ordered CdS0.5Se0.5 [C2/m, monoclinic], (100) plane strained biaxially by -0.75% by revPBE+D3(BJ) → calculated band gap 0.19 eV